compound & space group & system & method & remark & result & experiment \\
\hline
LiScTeSe & R3m & - & PET-OMat-S+D3(BJ) (machine-learned potential) & doubtful: the cell and its end members may not have kept one structure & mixing energy relative to LiScTe$_2$ and LiScSe$_2$ in the R3m structure 4.530 meV/atom & - \\
Al₈GaInP₁₀ & Pm, monoclinic & - & GGA-PBE & - & V/N 21.4 Å3/atom & - \\
GaAlSe3 & Cc & - & GGA-PBEsol & - & mean interatomic distance between gallium and its 4 nearest neighbouring atoms 2.432 Å & - \\
(100) Al$_3$NAs$_2$ surface & I$\bar{4}$m2 & 3.8 Å slab & GGA-PBE & - & ionisation energy 4.88 eV & - \\
(100) MgSiO$_3$ surface & C2/m & 5.2 Å slab & SevenNet-l3i5 (machine-learned potential) & - & γ$_{surf}$ 0.87 J/m^2 & - \\
(110) body-centered cubic V surface & - & 12.6 Å slab & EAM (force field) & - & γ$_{surf}$ 2.12 J/m^2 & V (bcc, Im-3m): mean surface energy = 2.5 J/m² \\
LiNbF$_6$ & R$\bar{3}$ & - & HSE & - & computed largest gap near E$_F$ 7.330 eV; computed HOMO-LUMO energy gap ΔE$_{HL}$ 7.330 eV & - \\
Mg2InB6 & Cmmm & - & GGA-PBEsol & - & mean density of states in a window of roughly ±0.4 eV centred on E$_F$ 0.185 states/eV per atom & - \\
Ti3CN2 & P-3m1 & Hf substituting for Ti (next to 3 C and 3 N), 16.7% Hf & GGA-PBE & - & mean density of states in a window of roughly ±0.4 eV centred on E$_F$ 0.366 states/eV per atom & - \\
(110) rutile TiO$_2$ surface & - & 9.7 Å slab & LDA & - & γ$_{surf}$ 1.07 J/m^2 & TiO2 (rutile, P42/mnm): mean surface energy = 2.2 J/m² (surface enthalpy) \\
TaSnS$_2$Se$_2$ & Pm & - & rev-vdW-DF2 & - & mean density of states in a window of roughly ±0.4 eV centred on E$_F$ 0.324 states/eV per atom & - \\
TiSnSe4 & Pmn21 & sheet, 4 layers & rev-vdW-DF2 & - & work function φ 5.95 eV & - \\
α-SnO & P4/nmm & sheet, 3 layers & LDA & - & EA 4.26 eV & SnO (P4/nmm): electron affinity = 3.8 eV (printed film about 4 nm thick, UPS) \\
Sn$_2$S$_3$Te & P3m1 & point defect v$_\text{S}$ (q = 0) (site 2 of 3), simulation box of 24 atoms & rev-vdW-DF2 & - & mean density of states in a window of roughly ±0.4 eV centred on E$_F$ 0.334 states/eV per atom & - \\
SiGe & I$\bar{4}$m2 & point defect v$_\text{Si}$ (q = 0) (next to 2 Ge and 2 Si), 30-atom cell, Si-rich growth conditions & SCAN & doubtful: it includes the strain energy of another functional's geometry & formation energy E$_f$ 3.62 eV & - \\
In$_2$AlGaSe$_4$ & - & freestanding sheet & GGA-PBE & - & mean nearest-neighbour (NN) spacing 2.540 Å; vertical height h between the lowest and highest atoms 5.344 Å; lattice parameter along the a axis 3.938 Å; unit-cell edge length b 6.851 Å; mean interatomic distance between gallium and its 4 nearest neighbouring atoms 2.545 Å; mean interatomic distance between aluminum and its 4 nearest neighbouring atoms 2.499 Å & - \\
TaNbO$_5$ & P2/m & point defect F$_\text{O}$ (next to 2 Nb), sublattice concentration 1/20 & GGA-PBE & - & substitution energy 0.02 eV & - \\
RbGa$_3$ & F222 & point defect Si$_\text{Ga}$ (4-fold site), sublattice concentration 1/18 & MACE-MPA-0 (machine-learned potential) & - & substitution energy 0.46 eV & - \\
WMoSe$_2$Te$_2$ & P$\bar{6}$m2 & point defect P$_\text{Se}$, 12.5% P doping & HSEsol & - & computed largest gap near E$_F$ 0.340 eV; computed HOMO-LUMO energy gap ΔE$_{HL}$ 0.000 eV & - \\
TaMoCo$_3$Ni$_3$ & Amm2 & point defect Ta$_\text{Co}$ (q = 0) (site 1 of 2), simulation box of 32 atoms & GGA-PBEsol & - & mean density of states in a window of roughly ±0.4 eV centred on E$_F$ 0.818 states/eV per atom & - \\
tetragonal LaVO4 & I41/amd & (100) surface, 7.5 Å film & GGA-PBEsol & doubtful: it includes the strain energy of another functional's geometry & γ$_{surf}$ 0.46 J/m^2 & - \\
rocksalt KCl & - & point defect v$_\text{Cl}$ (q = 0), simulation box of 32 atoms & B3LYP & - & computed largest gap near E$_F$ 4.759 eV; computed HOMO-LUMO energy gap ΔE$_{HL}$ 1.314 eV; largest on-site spin moment 0.009 μ_B & undoped KCl (rock salt, Fm-3m): band gap = 8.7 eV (mostly low-temperature values) \\
(010) C54 TiSi$_2$ surface & Fddd & 4.1 Å slab & LDA & - & mean density of states in a window of roughly ±0.2 eV centred on E$_F$ 0.755 states/eV per atom & - \\
TaWN2 & Pmn21 & (100) surface, 7.6 Å film & GGA-PBEsol & - & mean density of states in a window of roughly ±0.2 eV centred on E$_F$ 0.399 states/eV per atom & - \\
(001) rocksalt BaSe surface & Fm$\bar{3}$m & 16.7 Å slab & LDA & - & computed E$_g$ 1.81 eV & bulk BaSe (NaCl type, Fm-3m): band gap = 3.42 eV (single crystal, 2 K, indirect, X conduction band to Γ valence band) \\
karrooite (MgTi$_2$O$_5$) & Cmcm & (001)-oriented surface, 15.2 Å slab & rev-vdW-DF2 & doubtful: it includes the strain energy of another functional's geometry & γ$_{surf}$ 1.34 J/m^2 & - \\
HfPtSSe3 & Pm & sheet, 2 layers & r²SCAN & doubtful & EA 4.83 eV & - \\
rutile VO2 & P42/mnm & (100) surface, 4.5 Å film & GGA-PBE & - & net magnetic moment μ 0.33 μ_B/atom & - \\
SnGeBi$_4$Se$_4$Te$_4$ & - & point defect v$_\text{Se}$ (q = 0) (site 1 of 4) in a sheet, simulation box of 28 atoms & LDA & doubtful & ionisation energy 5.08 eV & - \\
LaScH$_4$ & R$\bar{3}$m & - & WC & - & mean density of states in a window of roughly ±0.4 eV centred on E$_F$ 0.310 states/eV per atom & - \\
(10$\bar{1}$0) hcp Co surface & P6$_3$/mmc & 8.5 Å slab & GGA-PBEsol & - & mean nearest-neighbour (NN) spacing 2.407 Å; slab thickness between the outermost nuclei 6.931 Å; closest atom–atom distance 2.392 Å & - \\
MoCoSi & F-43m & - & GGA-PBEsol & - & mean density of states in a window of roughly ±0.2 eV centred on E$_F$ 1.345 states/eV per atom; avg. Fermi velocity v$_F$ 1.883 10⁵ m/s; spin polarization P close to the Fermi level 32.07 %; shear modulus (VRH average) 90.51 GPa; VRH Young's modulus 239.1 GPa; elastic constant C$_{11}$ 341.4 GPa & - \\